First-principles data

crystal	symmetry	theory	calculated direct band gap [eV]
Mg4TeSe3	R3m	HSE06	2.46